First-principles data

When Zr-doped anatase TiO₂ (I41/amd) with 6.25% of the Ti sites substituted (1.8×10²¹ cm⁻³) (periodically repeated neutral dopants, lattice constants fixed at the undoped r2SCAN values, no SOC) is calculated with TASK on r2SCAN geometries (remark: not checked against measurements), the shift of the valence band edge on doping (aligned at the host's cores) is -0.020 eV, the spectral weight kept by the valence band edge is 98 %, the share of the valence band edge on Zr is 0.2 %, the shift of the conduction band edge on doping (aligned at the host's cores) is 0.038 eV, the spectral weight kept by the conduction band edge is 92 % and the share of the conduction band edge on Zr is 0.7 %. We ran LAK on r2SCAN geometries on Ga-site-doped GaSb (F-43m) with 5.5×10²⁰ Ge atoms per cm³ (3.12% of that sublattice) (non-SOC calculation, ordered array of charge-neutral dopants, undoped r2SCAN+rVV10 cell parameters) (remark: not checked against measurements) and found that its shift of the valence band edge on doping (aligned at the host's cores) is -0.035 eV, its spectral weight kept by the valence band edge is 100 %, its share of the valence band edge on Ge is 0.6 %, its shift of the conduction band edge on doping (aligned at the host's cores) is -0.104 eV, its spectral weight kept by the conduction band edge is 96 % and its share of the conduction band edge on Ge is 4.4 %. We ran TASK on r2SCAN geometries on Ge-site-doped SiGe (F-43m) with 7.3×10²⁰ Zn atoms per cm³ (3.12% of that sublattice) (ordered alloy, periodically repeated neutral dopants, lattice constants fixed at the undoped r2SCAN values, no SOC) (remark: not checked against measurements) and found that its shift of the valence band edge on doping (aligned at the host's cores) is 0.278 eV, its spectral weight kept by the valence band edge is 86 %, its share of the valence band edge on Zn is 6.9 %, its shift of the conduction band edge on doping (aligned at the host's cores) is 0.093 eV, its spectral weight kept by the conduction band edge is 98 % and its share of the conduction band edge on Zn is 0.8 %. We ran LAK on r2SCAN geometries on rhombohedral (R3m) InGaZnO₄ in which 6.25% of the In is replaced by La ([La] = 7.7×10²⁰ cm⁻³) (non-SOC calculation, crystal with distinct Ga and Zn layers, ordered array of charge-neutral dopants, undoped lattice constants from r2SCAN) (remark: not checked against measurements) and found that its shift of the valence band edge on doping (aligned at the host's cores) is 0.008 eV, its spectral weight kept by the valence band edge is 98 %, its share of the valence band edge on La is 0.1 %, its shift of the conduction band edge on doping (aligned at the host's cores) is 0.096 eV, its spectral weight kept by the conduction band edge is 96 % and its share of the conduction band edge on La is 0.2 %. When Sb-site-doped InSb (F-43m) with 9.0×10²⁰ C atoms per cm³ (6.25% of that sublattice) (non-SOC calculation, ordered array of charge-neutral dopants, undoped r2SCAN+rVV10 cell parameters) is calculated with TASK on r2SCAN geometries (remark: not checked against measurements), the shift of the valence band edge on doping (aligned at the host's cores) is 0.017 eV, the spectral weight kept by the valence band edge is 93 %, the share of the valence band edge on C is 2.5 %, the shift of the conduction band edge on doping (aligned at the host's cores) is -0.360 eV, the spectral weight kept by the conduction band edge is 87 % and the share of the conduction band edge on C is 5.1 %. We ran DFT (r2SCAN) on MgZnO2 (Pmc21) with Ce on 12.5% of the Zn sites (2.6×10²¹ cm⁻³) (ordered alloy, periodic array of neutral dopants, at the undoped r2SCAN lattice, no spin-orbit coupling) (remark: not checked against measurements; dopant states pin the Fermi level, so the carrier count is an estimate) and found that its shift of the valence band edge on doping (aligned at the host's cores) is -0.130 eV, its spectral weight kept by the valence band edge is 85 %, its share of the valence band edge on Ce is 0.3 %, its spin splitting of the valence band edge (minority minus majority) is 0.003 eV, its shift of the conduction band edge on doping (aligned at the host's cores) is 0.088 eV and its spectral weight kept by the conduction band edge is 81 %. We ran TASK on r2SCAN geometries on 1.5×10²¹ cm⁻³ Pb-doped Si₃Ge (P-4m2 host, Si-site dopant fraction 4.17%) (long-range-ordered alloy, q = 0 dopant with periodic images, nearest neighbors 2 Si and 2 Ge, r2SCAN lattice of the undoped host, site point group mm2, no SOC) (remark: not checked against measurements; another form is close in energy, and other methods may prefer it) and found that its shift of the valence band edge on doping (aligned at the host's cores) is 0.114 eV, its spectral weight kept by the valence band edge is 92 %, its share of the valence band edge on Pb is 7.6 %, its shift of the conduction band edge on doping (aligned at the host's cores) is 0.021 eV, its spectral weight kept by the conduction band edge is 96 % and its share of the conduction band edge on Pb is 1.9 %. When cubic SrTiO₃ (Pm-3m) doped with Sn on 3.7% of the Ti sites (6.2×10²⁰ cm⁻³) (periodically repeated neutral dopants, lattice constants fixed at the undoped r2SCAN values, no SOC) is calculated with TASK on r2SCAN geometries (remark: not checked against measurements; forms that distort the whole host were lower), the shift of the valence band edge on doping (aligned at the host's cores) is -0.013 eV, the spectral weight kept by the valence band edge is 100 %, the share of the valence band edge on Sn is 0.0 %, the shift of the conduction band edge on doping (aligned at the host's cores) is 0.027 eV, the spectral weight kept by the conduction band edge is 80 % and the share of the conduction band edge on Sn is 0.0 %.